compound & symmetry & system & functional & remark & result \\
\hline
Ti$_7$GeO$_{16}$ & Pc & - & r2SCAN & - & bulk modulus 232 GPa \\
Cd$_2$ZnSe$_3$ & Imm2 & - & the study of doping limits (r²SCAN, against HSE06's band edges) & - & n-type doping limit below the conduction-band bottom -0.74 eV; p-type doping limit above the valence-band top -0.26 eV; lower doping limit -0.74 eV \\
MgMo2O7 & P21/c & interstitial N & r2SCAN & - & binding energy of one added N atom -3.02 eV; volume that one added N atom takes up 0.6 Å³; change of the cell's net moment with one N atom added 1 μB \\
La4Ir6O19 & I23 & - & r2SCAN & with most of the surface rearranged & elongation of the equilibrium shape 1; flatness of the equilibrium shape 1 \\
Sr$_4$NiZn$_3$ & Pmm2 & - & r²SCAN+rVV10 & - & shear modulus 12 GPa; Young's modulus 33 GPa \\
MgNiSb2 & P-3m1 & (01-12) surface, no spin & r2SCAN & - & surface energy 0.56 J/m2 \\
Cs8K8Pb15IrCl48 & P1 & - & r²SCAN+rVV10 & the magnetic order is undecided & largest atomic moment 0.62 μB; magnetisation 0.00 T; lead of parallel spins over the best other order 0.0 meV per magnetic atom \\
LaGd$_{15}$Bi$_{16}$O$_{48}$ & R3 & - & r2SCAN & - & energy of formation -2.45 eV/atom \\